Simulation summary

formula; case; method; remark; energy difference between substitutional Ti and the most stable state of Ti there [eV]; energy of the Ti_Ru–V_Ru pair relative to the most stable Ti state there [eV]
Ti diffusion along the coincidence interface of Ru(0001) with Ti-terminated TiN(111); matched at 16:13 surface cells, rotated by 13.9°, TiN strained by 0.3% and 0.3%; r²SCAN; "this method missed its lab check; an idealized interface"; 0.00; 1.63